DFT results

Formula; Symmetry; Method; Computed smallest direct band-gap energy Eg,dir [eV]; Mass density [g/cm³]
Ba2ZnF6; I4/mmm; HSE; 8.15; 5.44